{"compound": "hydroxylated α-Al2O3(0001), with 15.3 bridging OH per nm²", "system": "band of the antisymmetric Ru-C stretch of C bonded to O and Ru (mixed with the skeletal bend at C bonded to three C and Ru; the higher in wavenumber of 2 such; one mode per cell) at the reacting site after the step Ru(dmbd)(CO)3 → Ru(dmbd)(CO)2* + CO (dmbd = 2,3-dimethylbutadiene), 1.4 nm² cell", "method": "DFT-PBEsol", "remark": "not checked against measurements; the product may have lower forms", "IR intensity per cell with the field normal to the surface [km/mol]": 0.4}
{"compound": "α-cristobalite SiO₂(101) surface with 4.9 single silanol groups per nm²", "system": "band of the bend of OH bonded to Mo (one mode per cell) at the reacting site before the step O-MoCl3(OH)* + H2O → O-MoCl2(OH)2* + HCl (earlier: MoCl5 binds at O-H and loses Cl as HCl, then H2O replaces the grafted group's Cl with OH, releasing HCl), A_cell = 1.6 nm²", "method": "DFT-PBEsol", "remark": "not checked against measurements", "IR intensity per cell with the field normal to the surface [km/mol]": 2.0}
{"compound": "clean Ge(001)-2×1", "system": "band of the Ge-H stretch of GeH bonded to B and two Ge (one mode per cell) at the reacting site after the step BH3(g) → BH2* + H* (at the two atoms of one dimer (bare Ge and bare Ge)), 2.6 nm² cell", "method": "DFT-PBEsol", "remark": "not checked against measurements; other bonds also changed, which the equation doesn't show; the product may have lower forms", "IR intensity per cell with the field normal to the surface [km/mol]": 13}
{"compound": "adsorbate-free Si(100) with tilted dimers in a p(2×2) arrangement", "system": "band of the Si-N stretch of N bonded to two C, Hf and Si (one mode per cell) at the reacting site after the step HfCp(NMe2)3 → Hf(C5H5)(NMe2)2* + NMe2*, A_cell = 1.2 nm²", "method": "DFT-PBEsol", "remark": "not checked against measurements; the product may have lower forms; rough, from few k-points", "in-plane IR intensity per cell (x + y) [km/mol]": 31}
{"compound": "(0001) surface of β-Si₃N₄ bearing 6.0 NH₂ and 6.0 NH per square nanometer", "system": "band of the Hf-N stretch of NH2 bonded to Hf (the higher in wavenumber of 2 such; one mode per cell) at the reacting site after the step N-HfCl2(NH2)* + NH3 → N-HfCl(NH2)2* + HCl (earlier: HfCl4 binds at N-H and loses Cl as HCl, then NH3 replaces the grafted group's Cl with NH2, releasing HCl), A_cell = 1.5 nm²", "method": "DFT-PBEsol", "remark": "not checked against measurements; the product may have lower forms; less sure, as it couples to atoms that were held", "IR intensity per cell with the field normal to the surface [km/mol]": 3.1}
{"compound": "clean Ir(111)", "system": "band of the rock of CH3 bonded to Ir (2 modes per cell) at the reacting site before the step Me* + H* → CH4 (earlier: CH4 dissociates at a bond to H), A_cell = 1.0 nm²", "method": "r2SCAN+rVV10", "remark": "not checked against measurements", "IR intensity per cell with the field normal to the surface [km/mol]": 0.0}
{"compound": "hydroxylated monoclinic HfO2(-111), with 2.3 terminal OH and 2.3 bridging OH per nm²", "system": "band of the bend of OH bonded to two Hf (the 2nd highest in wavenumber of 5 such; one mode per cell) at the reacting site before the step O-H* + RuCp2 → O-Ru(C5H5)* + CpH, 1.3 nm² cell", "method": "r2SCAN+rVV10", "remark": "not checked against measurements", "IR intensity per cell with the field normal to the surface [km/mol]": 35}
{"compound": "fully OH-covered Si-face 4H-SiC(0001) surface (one OH on each surface Si)", "system": "band of the bend of OH bonded to Si (the higher in wavenumber of 2 such; one mode per cell) at the reacting site after the step O-H* + SiMe3(NMe2) → O-SiMe3* + HNMe2, A_cell = 1.0 nm²", "method": "rev-vdW-DF2", "remark": "not checked against measurements; an idealized termination; the product may have lower forms", "IR intensity per cell with the field normal to the surface [km/mol]": 0.1}
{"compound": "hydroxylated MgO(111) with 13.1 bridging OH groups per nm²", "system": "band of the bend of OH bonded to three Mg (mixed with the bend of OH bonded to Hf and three Mg; the 3rd highest in wavenumber of 4 such; 3 modes per cell) at the reacting site after the step O-H* + Hf(NMe2)4 → O-Hf(NMe2)3* + HNMe2, A_cell = 0.9 nm²", "method": "DFT-PBEsol", "remark": "not checked against measurements; the product may have lower forms; rough, from few k-points", "in-plane IR intensity per cell (x + y) [km/mol]": 310}
{"compound": "Si₀.₅Ge₀.₅(100) with OH on the Si atom and H on the Ge atom of every dimer, alternating sides along the row", "system": "band of the Ge-H stretch of GeH bonded to Ge and two Si (one mode per cell) at the reacting site after the step O-H* + SiMe3(NMe2) → O-SiMe3* + HNMe2, A_cell = 1.2 nm²", "method": "DFT-PBEsol", "remark": "not checked against measurements; one random arrangement of the alloy; the product may have lower forms", "IR intensity per cell with the field normal to the surface [km/mol]": 23}
{"compound": "amorphous InGaZnO4 with 6.9 OH per nm²", "system": "band of the bend of OH bonded to In and Zr (the lower in wavenumber of 2 such; one mode per cell) at the reacting site before the step O-ZrCl3* + H2O → O-ZrCl2(OH)* + HCl (earlier: ZrCl4 binds at O-H and loses Cl as HCl), 1.2 nm² cell", "method": "r2SCAN+rVV10", "remark": "not checked against measurements; one small patch, and a learned potential made the glass; other bonds also changed, which the equation doesn't show", "IR intensity per cell with the field normal to the surface [km/mol]": 50}
{"compound": "clean Mo(110)", "system": "band of the bend of CH bonded to two C and Mo (mixed with the bend of CH bonded to two C and two Mo; the 2nd highest in wavenumber of 6 such; one mode per cell) at the reacting site after the step aniline → NHPh* + H* (aniline dissociates at a bond to H), A_cell = 1.1 nm²", "method": "r2SCAN+rVV10", "remark": "not checked against measurements; the product may have lower forms", "IR intensity per cell with the field normal to the surface [km/mol]": 0.1}